| Compound | Symmetry | System | Method | Remark | Mean distance between the Si site and its first-shell neighbors [angstrom] |
|---|---|---|---|---|---|
| triclinic Si₄S₇O | P1, No. 1 | lattice parameters set to Ge₄S₇O values | PBEsol | doubtful: the result may have an error that comes from the set-up or the analysis | 2.049 |